DFT results

Within r2SCAN+rVV10, the etch step (*O)3Si(OH) + HCl(g) → (*O)3SiCl + H2O(g) (HCl replacing OH) on OH-covered SiO2 (101) surface (α-cristobalite model) with 4.9 (Si-O)3Si-OH groups per nm² (1.63 nm² cell) (remark: this method missed its lab check on barriers) is found to have an Ea from the adsorbed state of 0.99 eV, a transition state energy with respect to the separated reactants of 0.55 eV, a reverse activation barrier relative to the adsorbed products of 0.64 eV and a maximum energy climb along the path through desorption, from any state to a later one of 0.99 eV.
Within HSE06-D3(BJ)//r2SCAN+rVV10, the reaction H* + H* → H2(g) (recombinative desorption) at two bonded surface atoms (Ga-H and P-H) on otherwise clean (110)-oriented In0.5Ga0.5P surface (1.36 nm² cell) (remark: r2SCAN+rVV10 missed its lab check on barriers; a higher saddle may lie on the way; one random arrangement of the alloy) is found to have an activation energy of 1.69 eV and an Ea,rev (from adsorbed products) of 1.36 eV.
Within HSE06-D3(BJ)//r2SCAN+rVV10, the reaction Ge2H6(g) → Ge2H5* + H* (dissociative adsorption) at the two atoms of one dimer (bare Si and bare Si) on clean Si(001)-2×1 (2.36 nm² cell) (remark: r2SCAN+rVV10 missed its lab check on barriers) is found to have an Ea from the adsorbed state of 0.36 eV, an ETS relative to separated reactants of -0.56 eV, a reverse barrier of 2.37 eV and an overall barrier height, largest energy difference between any state and a later, higher one of 0.36 eV.
The reaction H* + H* → H2(g) (recombinative desorption) at neighbouring atoms of two dimers in one row (Ge-H and Ge-H) on otherwise clean Si(001)-2×1, with its top two layers of Ge (2.36 nm² cell) was studied in RPBE//r2SCAN+rVV10 (remark: r2SCAN+rVV10 missed its lab check on barriers; the reference surface relaxed to a lower form), where its activation energy equals 1.21 eV and its Ea,rev (from adsorbed products) equals 0.77 eV.
Within HSE06-D3(BJ)//r2SCAN+rVV10 with a ωB97M-V cluster correction, the reaction AsH3(g) → AsH2* + H* (dissociative adsorption) at two bonded surface atoms (bare Ge and bare Ge) on Ge(110) surface with its remaining dangling bonds terminated by H (1.36 nm² cell) (remark: r2SCAN+rVV10 missed its lab check on barriers) is found to have an Ea from the adsorbed state of 0.99 eV, an ETS relative to separated reactants of 0.24 eV and a reverse barrier of 2.17 eV.
Within RPBE//r2SCAN+rVV10, the ligand transfer Cl* + Hhfac → hfac* + HCl, which hands hfac to a top Hf atom (originally bonded to 4 O and 3 Cl) on Cl-covered monoclinic HfO2(-111), 9.2 Cl atoms/nm² (1.31 nm² cell) (remark: r2SCAN+rVV10 missed its lab check on barriers; a lower path may exist; includes the strain of a crowded layer; the saddle may be that of another motion) is found to have an Ea from the adsorbed state of 1.81 eV, a transition state energy with respect to the separated reactants of 2.12 eV and a maximum energy climb along the path through desorption, from any state to a later one of 2.12 eV.
Within r2SCAN+rVV10, the reaction N-SiH2(NEt2)* + H → N-SiH2* + HNEt2 (ligand's removal by a hydrogen atom; following N-H* + SiH2(NEt2)2 → N-SiH2(NEt2)* + HNEt2; the grafted Si is bonded to one NH of the surface) on NH2/NH-terminated β-Si3N4(0001) (6.0 NH2 nm⁻², 6.0 NH nm⁻²) (1.50 nm² cell) (remark: not checked against measurements; the saddle covers only part of the step) is found to have an Ea from the adsorbed state of 0.42 eV, an ETS relative to separated reactants of 0.36 eV and an Ea,rev (from adsorbed products) of 0.17 eV.
Within optB88-vdW//r2SCAN+rVV10, the reaction Ru(C6H6)(chd) → Ru(C6H6)* + chd (Ru(C6H6)(chd) = (benzene)(1,3-cyclohexadiene)ruthenium) on amorphous MoO3 slab with a surface OH density of 4.1 per nm², modeling the native oxide on molybdenum (1.46 nm² cell) (remark: r2SCAN+rVV10 missed its lab check on barriers; a lower path may exist; from a constrained structure, not a true saddle; one patch of a glass that a learned potential made) is found to have an activation barrier relative to the adsorbed state of 1.67 eV and an ETS relative to the separated reactants of -0.25 eV.
Within HSE06-D3(BJ)//r2SCAN+rVV10, the reaction O-H* + hexyne → O-(hexyne·H)* (hexyne = 3-hexyne) on a-WO3 with 4.1 OH/nm² (W native oxide model) (1.46 nm² cell) (remark: r2SCAN+rVV10 missed its lab check on barriers; one patch of a glass that a learned potential made) is found to have an activation barrier relative to the adsorbed state of 0.94 eV and an ETS relative to the separated reactants of 0.10 eV.
The reaction OH* + aniline → NHPh* + H2O (surface group's replacement) on hydroxylated alpha-Al2O3 (0001) surface with 15.3 bridging OH groups per square nanometre (1.37 nm² cell) was studied in HSE06-D3(BJ)//r2SCAN+rVV10 (remark: not checked against measurements; a higher saddle may lie on the way; a lower path may exist; the product isn't quite the equation's), where its Ea from the adsorbed state equals 3.00 eV, its ETS relative to separated reactants equals 2.21 eV, its Ea,rev (from adsorbed products) equals 0.80 eV and its overall barrier height, largest energy difference between any state and a later, higher one, counting desorption equals 3.37 eV.
Within r2SCAN+rVV10, the ligand transfer F* + Hacac → acac* + HF, which hands acac to a top Sc atom (originally bonded to 5 F) on five-coordinate site of ScF3(100) (1.62 nm² cell) (remark: this method missed its lab check on barriers; a higher saddle may lie on the way; a lower path may exist) is found to have an Ea from the adsorbed state of 0.92 eV, a transition state energy with respect to the separated reactants of -0.98 eV, a reverse activation barrier relative to the adsorbed products of 0.86 eV and a maximum energy climb along the path through desorption, from any state to a later one of 1.03 eV.
Within ωB97M-V//r2SCAN+rVV10, the reaction N2H4(g) → N2H3* + H* (dissociative adsorption; N2H3 goes to the Ga atom and H to the N atom) at two bonded surface atoms (bare Ga and bare N) on clean GaN(10-10) (1.32 nm² cell) (remark: r2SCAN+rVV10 missed its lab check on barriers) is found to have an Ea from the adsorbed state of 0.70 eV, an ETS relative to separated reactants of -1.41 eV and a reverse barrier of 1.77 eV.
Within rev-vdW-DF2//r2SCAN+rVV10, the reaction Cl* + H* → HCl(g) (recombinative desorption) at the two atoms of one dimer (Si-Cl and Sn-H) on otherwise H-passivated Si(001)-2×1 surface (2.36 nm² cell) (remark: r2SCAN+rVV10 missed its lab check on barriers) is found to have an activation energy of 1.76 eV, an Ea,rev (from adsorbed products) of 0.05 eV and an overall barrier height, largest energy difference between any state and a later, higher one, counting desorption of 2.01 eV.
Within HSE06-D3(BJ)//r2SCAN+rVV10, the reaction N2(g) → N2* (addition to dangling bonds; one N atom bonds to each site) at an atom of a step's edge and the lower terrace's nearest (bare Si and bare C) on otherwise H-terminated 4H-SiC(000-1) with bilayer steps (2.62 nm² cell) (remark: r2SCAN+rVV10 missed its lab check on barriers; a barrierless path may exist) is found to have an Ea from the adsorbed state of 0.13 eV, an ETS relative to separated reactants of -0.16 eV, a reverse barrier of 0.64 eV and an overall barrier height, largest energy difference between any state and a later, higher one of 0.13 eV.
Within RPBE//r2SCAN+rVV10, the reaction SiMe3(NHSiMe3) → C6H18NSi2* + H* (by C-H scission, with the H going to the surface's N; SiMe3(NHSiMe3) = hexamethyldisilazane) on clean TiN(100) (1.16 nm² cell) (remark: r2SCAN+rVV10 missed its lab check on barriers) is found to have an activation barrier relative to the adsorbed state of 1.51 eV and an ETS relative to the separated reactants of 2.31 eV.
The etch step *MoI3 + *I → MoI4(g) (the Mo is an adatom, and takes I from the terrace) on (110) surface of molybdenum carrying 3.6 I per nm² on the terrace (1.12 nm² cell) was studied in r2SCAN+rVV10 (remark: not checked against measurements), where its activation energy equals 0.22 eV and its reverse activation barrier relative to the adsorbed products equals 0.27 eV.